DFT results

formula; symmetry; system; functional; result
Mn0.75In0.25Pd3; #139; substitutionally disordered alloy; DFT (r2SCAN); "average Mn–Pd nearest-neighbor distance 2.77 Å; average In–Pd nearest-neighbor distance 2.80 Å"
Sc0.5Zr0.5Ni2Sn; #225; substitutionally disordered alloy; DFT (r2SCAN); "average Sc–Ni nearest-neighbor distance 2.73 Å; average Zr–Ni nearest-neighbor distance 2.68 Å"
Sc0.7Ti2.3InN; #221; substitutionally disordered alloy; DFT (r2SCAN); "average Sc–N nearest-neighbor distance 2.19 Å; average Ti–N nearest-neighbor distance 2.11 Å"
Fe1.5Ni0.5MnAl; #139; substitutionally disordered alloy; DFT (r2SCAN); "average Fe–Fe nearest-neighbor distance 2.70 Å; average Fe–Ni nearest-neighbor distance 2.94 Å; average Fe–Mn nearest-neighbor distance 2.58 Å; average Fe–Al nearest-neighbor distance 2.58 Å; average Ni–Ni nearest-neighbor distance 2.83 Å; average Ni–Mn nearest-neighbor distance 2.52 Å"
Mg0.5Tb0.5S; Fm-3m; random alloy; DFT (r2SCAN); "average Mg–S nearest-neighbor distance 2.65 Å; average Tb–S nearest-neighbor distance 2.76 Å"
NbSbO5; #15; substitutionally disordered alloy; DFT (r2SCAN); "average Nb–O nearest-neighbor distance 2.01 Å; average Sb–O nearest-neighbor distance 1.99 Å"
BN0.923As0.077; #216; substitutionally disordered alloy; DFT (r2SCAN); "average B–N nearest-neighbor distance 1.59 Å; average B–As nearest-neighbor distance 1.86 Å"
InV0.25P0.75O4; Cmcm; random alloy; DFT (r2SCAN); "average V–O nearest-neighbor distance 1.71 Å; average P–O nearest-neighbor distance 1.54 Å"